First-principles data

Calculations on P on Si's site next to interstitial H in diamond cubic Si [Fd-3m] with r2SCAN yield a transition level above valence band (+2/0) of -0.07 eV.